DFT results

Within r2SCAN on r2SCAN+rVV10 geometries, an O atom (in Br2HHfO; bonded to H and Hf) of the adsorbed product of the step O-HfBr3* + H2O → O-HfBr2(OH)* + HBr (earlier: HfBr4 binds at O-H and loses Br as HBr) on HfO2(-111) (monoclinic, hydroxylated, 2.3 terminal OH nm⁻² + 2.3 bridging OH nm⁻²) (at a coverage of 0.76/nm²) (remark: the product may have lower forms) is found to have a Bader atomic charge q(O) in the electronic ground state of -1.28 e, a net Bader charge of the core-ionized oxygen atom, core-hole charge included of -0.77 e and a gain in QTAIM electron population of the adsorbate due to the core hole (exaggerates the charge transfer) of 0.26. Within r2SCAN on r2SCAN+rVV10 geometries, a surface O atom (bonded to Si, and to Hf of the adsorbate; 0.2 Å above the adsorbate-free surface's top heavy atom) beside the adsorbed product of the step O-H* + Hf(MeCp)2Me(OMe) → O-Hf(MeCp)2Me* + MeOH on α-cristobalite SiO2(101) surface with 4.9 single silanol groups per nm² (at a coverage of 0.61/nm²) (remark: the product may have lower forms) is found to have a Bader atomic charge q(O) in the electronic ground state of -1.48 e and a net Bader charge of the core-ionized oxygen atom, core-hole charge included of -0.84 e. Within r2SCAN meta-GGA, a Cl dopant on an O site next to the O self-interstitial in monoclinic ZrO2 (charge -1, on the O site with 3 Zr at 2.05 to 2.16 Å, atom: O with 3 Zr at 2.12 to 2.19 Å, 4 O at 2.39 to 2.65 Å and 1 Cl at 2.64 Å, part of the defect) is found to have a ground-state q_Bader(O) of -1.29 e. A N dopant on a C site next to an O interstitial defect in 4H-SiC (No. 186) (4H polytype, charge -1, on the C site with 4 Si at 1.89 Å, atom: O with 3 Si at 1.69 to 1.77 Å, part of the defect) was studied in r2SCAN meta-GGA, where its ground-state q_Bader(O) equals -1.70 e. Within r2SCAN on r2SCAN+rVV10 geometries, an O atom (bonded to Ru, and to 3 Mo of the surface; one of 3 alike) of intact adsorbed RuO4 on pristine Mo(110) (at a coverage of 0.89/nm²) (remark: partly dissociated, with a bond stretched by over 18%; at best metastable, as a reacted form is lower) is found to have a Bader atomic charge q(O) in the electronic ground state of -1.11 e, a net Bader charge of the core-ionized oxygen atom, core-hole charge included of -0.78 e, a gain in QTAIM electron population of the adsorbate due to the core hole (exaggerates the charge transfer) of 0.73 and a highest minus lowest initial-state O 1s core-level shift (CLS) among like atoms of 0.07 eV. A Mg dopant on a Ga site next to the Ga self-interstitial in β-Ga2O3 (charge +2, on the Ga site with 4 O at 1.84 to 1.87 Å and the Ga site with 6 O at 1.94 to 2.07 Å, atom: O with 3 Ga at 1.88 to 2.03 Å and 1 Mg at 1.98 Å, 2.0 Å from the defect) was studied in r2SCAN meta-GGA, where its ground-state q_Bader(O) equals -1.36 e and its O Bader charge variation ΔQ with respect to the perfect lattice equals -0.05 e. A Si dopant on a Hf site next to an O monovacancy in monoclinic ZrHfO4 (No. 7) (ferroelectric orthorhombic phase with alternating (001) planes of Hf and Zr, q = 0, at the O site neighboring 2 Hf at 2.04–2.13 Å and 1 Zr at 2.17 Å) was studied in r2SCAN meta-GGA, where its Bader charge on a single O atom at 3.0 Å from the defect centre equals -1.33 e, its mean Bader charge per atom for 2 O atoms lying 3.2 Å from the defect center equals -1.29 e, its Bader charge on a single Zr atom at 3.3 Å from the defect centre equals 2.63 e, its Bader charge on a single Zr atom at 3.4 Å from the defect centre equals 2.66 e, its O QTAIM charge (single atom, 3.5 Å from the defect centre, lower-valued of 2 site types there) equals -1.36 e and its O QTAIM charge (single atom, 3.5 Å from the defect centre, higher-valued of 2 site types there) equals -1.30 e. An added O atom (bonded to 2 Ti at 1.86 to 2.08 Å and 1 Zr at 1.99 Å; 1.7 Å into the amorphous ZrO2 from the electrode's outer plane) at interstitial O (1.7 Å into the amorphous ZrO2 from the electrode's outer plane) in a stack of amorphous ZrO2 capacitor with TiN(001) electrodes and 5.2 excess O atoms per nm² was studied in r2SCAN meta-GGA (remark: one small model of the interface; includes a wider rearrangement of the stack; atoms move off their sites), where its net atomic charge of O from Bader analysis of the ground state equals -1.17 e and its number of electrons gained by the core-ionized atom in bands within ~1 eV of EF equals -0.01.